DFT results

When ordered ScSe₀.₅Te₀.₅ (R3m, no. 160) is calculated with GGA-PBEsol, the calculated band gap Eg is 0.00 eV.
When Mg3Zn2Se2Te3 (Imm2) is calculated with GGA-PBEsol (remark: doubtful), the hole eff. mass (directional harmonic avg.) is 0.355 m_e.
When CuO (P4₂/mmc, no. 131) (+4.5% (100) biaxial strain) is calculated with r²SCAN (remark: doubtful), the lowest zone-centre optic mode frequency (negative when imaginary) is 168.1 1/cm.
When Ba₆AlGaO₁₀ (I4̄2m, no. 121) is calculated with r²SCAN, the atomic volume is 17.1 A^3/atom.
When ordered Hf₁.₅Ti₀.₅Sn (Fmm2, no. 42) is calculated with GGA-PBEsol, the lowest zone-centre optic mode frequency (negative when imaginary) is 40.38 1/cm.
We ran r2SCAN+D3(BJ) on Sb₄AsPS₄ (Cm, no. 8) and found that its calculated band gap Eg is 0.38 eV.
We ran GGA-PBEsol on In3P2As (P-3m1) (-1% uniaxial strain along [0001]) and found that its D(E) averaged from about 0.2 eV below to about 0.2 eV above EF is 0.469 states/eV per atom, its free-carrier plasma energy averaged over all directions is 6.290 eV, its in-plane Drude plasma frequency is 6.278 eV, its bare c-axis plasma frequency ωp,c is 6.312 eV, its direction-averaged ρλ is 10.65 10⁻¹⁶ Ω m² and its basal-plane resistivity scaling figure of merit (ρ0λ) is 10.79 10⁻¹⁶ Ω m².
We ran GGA-PBEsol on AlB₃N₃As (R3m, no. 160) and found that its bulk modulus K is 211 GPa.